{"formula": "Ir-Al compound IrAl", "sg": "Pm-3m, #221", "case": "fluorine interstitial migration", "xc": "RPBE on rescaled r2SCAN geometries", "remark": "not checked against measurements; the real crystal is probably full of vacancies, unlike this ideal one", "migration barrier for diffusion in three dimensions (without zero-point energy) [eV]": 0.37, "migration barrier for diffusion in three dimensions (with zero-point energy from r2SCAN) [eV]": 0.36}
{"formula": "Pd", "sg": "Fm-3m, #225", "case": "oxygen interstitial migration", "xc": "PBEsol on rescaled r2SCAN geometries", "remark": "the same calculation in r2SCAN missed its lab check on diffusivities; run without spin, though r2SCAN would give the crystal moments", "migration barrier for diffusion in three dimensions (without zero-point energy) [eV]": 0.83, "migration barrier for diffusion in three dimensions (with zero-point energy from r2SCAN) [eV]": 0.80}
{"formula": "Mo", "sg": "Im-3m, #229", "case": "sulfur interstitial migration", "xc": "PBEsol on rescaled r2SCAN geometries", "remark": "not checked against measurements; the barrier differs much at the rougher settings that chose the path", "migration barrier for diffusion in three dimensions (without zero-point energy) [eV]": 0.25, "migration barrier for diffusion in three dimensions (with zero-point energy from r2SCAN) [eV]": 0.23}
{"formula": "Ti-Al compound TiAl", "sg": "P4/mmm, #123", "case": "nitrogen interstitial migration", "xc": "r2SCAN+rVV10 on rescaled r2SCAN geometries", "remark": "not checked against measurements; run without spin, though r2SCAN would give the crystal moments; reaching this path from the most stable site may cost more", "migration barrier for diffusion in three dimensions (without zero-point energy) [eV]": 2.50, "migration barrier for diffusion in three dimensions (with zero-point energy from r2SCAN) [eV]": 2.47}